According to PBE0-D3(BJ), the gas-phase reaction ZnMe2(CO) → ZnMe2 + CO (remark: a ligand is only loosely held) has a Zn-C bond length to the leaving ligand in the reactant of 3.172 Å, a summed Wiberg-Mayer bond order to the departing ligand of 0.00, a sum of Bader atomic charges over the leaving ligand in the reactant of 0.01 e and an unrelaxed electronic dissociation energy of 7 kJ mol⁻¹.